ωB97X-D3(BJ) predicts that vapor-phase SiF2 insertion into a bond of Sn(CH3)4 producing Sn(SiF2CH3)(CH3)3 has a Sn Hirshfeld charge (product) of 0.41 e and a Si Hirshfeld charge (product) of 0.39 e.
ωB97X-D3(BJ) predicts that the gas-phase insertion Sn(CH3)4 + GeH2 → Sn(GeH2CH3)(CH3)3 has a Sn Hirshfeld charge (product) of 0.41 e and a Ge Hirshfeld charge (product) of 0.17 e.